Crystal & Space group & Case & Functional & WF [eV] \\
\hline
Cr3Al2Ge4 & I4/mmm & (001) surface & r2SCAN & 4.41 \\
tetragonal La3RuN5 & P4/ncc, tetragonal & (111)-oriented surface & r2SCAN+rVV10 & 2.84 \\
cubic Fe2CoRu & Fm-3m, cubic & (331)-oriented surface & r2SCAN & 4.45 \\
rhombohedral CoGa4 & R-3m, rhombohedral & (11-23)-oriented surface, no spin & r2SCAN & 4.39 \\
hexagonal Ca2PtInGaAs3 & P-6m2, hexagonal & (11-21)-oriented surface & r2SCAN+rVV10 & 4.11 \\
monoclinic Tb6IrSe5 & C2/m, monoclinic & (010)-oriented surface & r2SCAN & 2.86 \\
rhombohedral NiB12 & R-3m, rhombohedral & (02-21)-oriented surface, no spin & r2SCAN & 4.52 \\
ScTaN2 & P63/mmc & (10-14) surface & r2SCAN & 2.93 \\
orthorhombic NdMnB4 & Pbam, orthorhombic & (121)-oriented surface & r2SCAN & 3.30 \\
orthorhombic NdCrB4 & Cmmm, orthorhombic & (021)-oriented surface & r2SCAN & 3.83 \\
trigonal Mg2AgB3 & P-3m1, trigonal & (0001)-oriented surface & r2SCAN & 4.10 \\
hexagonal LuMn3B2 & P6/mmm, hexagonal & (11-21)-oriented surface & r2SCAN & 3.90 \\
tetragonal LiSrO & P4/nmm, tetragonal & (111)-oriented surface & PBEsol & 1.99 \\
orthorhombic Sc2NbB5 & Pmma, orthorhombic & (110)-oriented surface & r2SCAN & 3.78 \\
rhombohedral Sc2HfB4O & R-3m, rhombohedral & (01-18)-oriented surface & r2SCAN & 3.48 \\
B20 RhSn & - & (100)-oriented surface & r2SCAN & 4.44 \\
ScNb2N2H & P-3m1 & (01-11) surface & r2SCAN & 3.07 \\
tetragonal FeCoBe2 & I4/mmm, tetragonal & (111)-oriented surface & r2SCAN & 4.53 \\
orthorhombic SnGe3B12 & Ima2, orthorhombic & (110)-oriented surface & r2SCAN & 4.42 \\
orthorhombic MgNbB4 & Pmmm, orthorhombic & (111)-oriented surface & r2SCAN & 4.24 \\
γ-Bi2Sn2O7 & - & (411)-oriented surface & r2SCAN & 5.77 \\
orthorhombic HfTiN & Cmmm, orthorhombic & (310)-oriented surface & r2SCAN & 3.68 \\
cubic Laves phase GdCo2 & - & (311)-oriented surface & r2SCAN & 3.21 \\
cubic Rh3Ga3Ge4 & Im-3m, cubic & (110)-oriented surface & r2SCAN & 4.37 \\
orthorhombic perovskite CaCoO3 & - & (001)-oriented surface & r2SCAN & 5.66 \\
BaSn2Bi2 & R-3m & (0001) surface & r2SCAN & 3.91 \\
MgCu3 & Pm-3m & (211) surface & r2SCAN & 4.09 \\
Heusler AgAuZn2 & - & (331)-oriented surface & r2SCAN & 4.46 \\
CoTe & P63/mmc & (10-11) surface & r2SCAN & 4.89 \\
orthorhombic HoScZn & Pnma, orthorhombic & (101)-oriented surface & PBEsol & 3.24 \\
orthorhombic Ag2Hg & Immm, orthorhombic & (101)-oriented surface & r2SCAN+rVV10 & 4.56 \\
KBaCu2Sb2 & P-3m1 & (10-13) surface & r2SCAN+rVV10 & 3.49 \\